DFT results

ordered In0.4Ga0.4Al0.2As (I-4m2, No. 119), (001) in-plane biaxial strain of +1.6%; hybrid DFT (HSE06); calculated band gap 1.0 eV
Sr3Sc2Ag2O5Se2 (I4/mmm, No. 139); DFT (r2SCAN); average electron effective mass 0.40 m₀
Li2SnPbSe3 (Cm, No. 8); DFT (LDA); average volume per atom 23 Å³/atom
Pb4CGe3 (P-4m2, No. 115), (001) in-plane biaxial strain of -3%; MACE-MPA-0 (machine-learned potential) (remark: without LO-TO splitting); ω_max(Γ) 347 cm⁻¹
Cr6ZnSi (P4/mmm, No. 123); PBEsol+SOC (remark: doubtful); total magnetic moment per atom 0.7 μB/atom
TiSi5C6 (R3, No. 146); DFT (PBEsol); mh* (harmonic average over directions) 1.530 m₀; G_VRH 128.6 GPa; Hill Young's modulus EH 319.9 GPa; c11 404.4 GPa; c12 145.0 GPa
MgYAu2Cd2 (P-3m1); HSE12; lowest zone-centre optic mode frequency (negative when imaginary) 50.32 cm⁻¹
Mo2Ni (I4/mcm, No. 140); DFT (PBEsol); lowest zone-centre optic mode frequency (negative when imaginary) 134.9 cm⁻¹
RbZnSbI6 (P312, No. 149); SCAN+rVV10; calculated direct band gap 2.500 eV
Pb4CdSTe4 (R-3m), -1.6% biaxial strain in the (0001) plane; DFT (PBEsol) (remark: without LO-TO splitting); ω_max(Γ) 191 cm⁻¹
Y4Sn2N (I4/mmm, No. 139), lattice parameters set to Y4Ge2N values; DFT (LDA); electronic density of states near the Fermi level (within about 0.2 eV) 0.706 states/eV per atom
Ni2CuZn5 (I4/mmm); DFT (PBEsol); lowest zone-centre optic mode frequency (negative when imaginary) 79.53 cm⁻¹; ρph(300 K) in the ab plane 6.892 μΩ-cm; 300 K lattice-scattering resistivity along c 6.027 μΩ-cm; electron-phonon coupling strength λ 0.271; mean free path le of conduction electrons at 300 K 12.67 nm